Pt$_3$Cu [R$\bar{3}$m] by DFT (PBEsol) -> atomic volume 14.2 Å^3/atom
ZrTi$_6$Sn$_4$ [R$\bar{3}$m] by SG4 -> DOS near E$_F$ (about ±0.4 eV) 1.066 states/eV per atom
SnGe$_{11}$ [Pm], Al on the Ge site (site 1 of 11), 1 in every 44 substituted by WC (remark: doubtful: it includes the strain energy of another functional's geometry) -> ΔE$_{sub}$ 0.15 eV
Ti4InSbN2 [P-6m2], neutral N interstitial, 32-atom cell, from the pure elements by r²SCAN+D3(BJ) -> defect formation enthalpy ΔH$_f$ -0.01 eV
Pb$_3$TeO$_4$I$_2$(010) surface [Amm2], 5.7 Å slab by HISS+SOC -> calculated direct gap E$_g$,dir 3.158 eV
skutterudite SrRu$_4$Sb$_{12}$, Bi on the Sb site, 1 in every 24 substituted by hybrid DFT (HSE06) -> DOS near E$_F$ (about ±0.4 eV) 0.480 states/eV per atom
MgSc$_2$Co(110) surface [P4/mmm], 4.4 Å slab by DFT (PBEsol) -> magnetic moment per atom 0.00 μB per atom
Ti$_2$Mo$_2$CN [Imm2] by DFT (PBEsol) -> atomic volume 12.4 Å^3/atom